DFT results

When hexagonal Co(0001) deposited on NiMnSb(111) is calculated with r2SCAN+rVV10, the work of separation is 3.51 J/m^2, the smallest cross-interface atomic separation is 2.45 Å and the work function difference (Co minus NiMnSb) is 1.40 eV.
We ran r2SCAN+rVV10 on TiW(100) [bcc (100)] deposited on Lu2SiO5(10-1) (remark: this method failed a lab check: work of separation) and found that its work of separation is 1.70 J/m^2.
When ZnSiAs2(110) deposited on Si(110) is calculated with r2SCAN+rVV10, the work of separation is 2.57 J/m^2, the smallest cross-interface atomic separation is 2.33 Å and the interface dipole potential is -0.302 eV.
When a W(110) coating on polar orthorhombic hafnia-type ZrO2(110) is calculated with r2SCAN+rVV10 (remark: this method failed a lab check: a work of adhesion's change between two substrates), the work of separation is 1.99 J/m^2, the min(W_sep, 2γ_metal) is 1.99 J/m^2 and the equilibrium wetting angle θeq is 119 °.
We ran r2SCAN+rVV10 on Li2O(111) deposited on Ba3V2O8(0001) and found that its work of separation is 0.863 J/m^2, its smallest cross-interface atomic separation is 1.89 Å and its interface dipole potential is 1.50 eV.
We ran r2SCAN+rVV10 on TaC(100) deposited on Hf(0001) and found that its work of separation is 3.68 J/m^2, its smallest cross-interface atomic separation is 2.25 Å and its work function difference (TaC minus Hf) is -0.971 eV.
We ran r2SCAN+rVV10 on Au(111) deposited on ZnAl2Se4(001) (remark: this method failed a lab check: work of separation) and found that its work of separation is 0.862 J/m^2.
We ran r2SCAN+rVV10 on Fm-3m BaS(100) on Fm-3m PbTe(100) and found that its work of separation is 0.704 J/m^2, its smallest cross-interface atomic separation is 3.14 Å and its interface dipole potential is -1.56 eV.
We ran r2SCAN+rVV10 on AgScO2(0001) deposited on MoSe2(0001) and found that its work of separation is 0.871 J/m^2, its smallest cross-interface atomic separation is 2.47 Å and its interface dipole potential is -0.197 eV.
When CaO(100) deposited on BaMg2Bi2(10-11) is calculated with r2SCAN+rVV10, the work of separation is 0.554 J/m^2, the smallest cross-interface atomic separation is 2.04 Å and the interface dipole potential is -1.69 eV.
When P3121 AlPO4(0001) on R-3c Al2O3(0001) is calculated with r2SCAN+rVV10, the work of separation is 3.05 J/m^2, the smallest cross-interface atomic separation is 1.72 Å and the interface dipole potential is 2.19 eV.
When RuP2(101) deposited on CdSnAs2(100) is calculated with r2SCAN+rVV10, the work of separation is 1.59 J/m^2, the smallest cross-interface atomic separation is 2.28 Å and the interface dipole potential is 0.260 eV.
When MnAs(10-10) deposited on As2Te3(001) is calculated with r2SCAN+rVV10 (remark: this method failed a lab check: work of separation), the work of separation is 0.618 J/m^2.
When Au(111) deposited on V2AlC(0001) is calculated with r2SCAN+rVV10, the work of separation is 4.44 J/m^2, the smallest cross-interface atomic separation is 2.75 Å and the work function difference (Au minus V2AlC) is 0.386 eV.
When NbBO4(110) deposited on SrAl4O7(100) is calculated with r2SCAN+rVV10, the work of separation is 1.21 J/m^2, the smallest cross-interface atomic separation is 1.74 Å and the interface dipole potential is 1.44 eV.
When ZrGe2(021) deposited on Ag2BaS2(0001) is calculated with r2SCAN+rVV10 (remark: this method failed a lab check: work of separation), the work of separation is 0.948 J/m^2.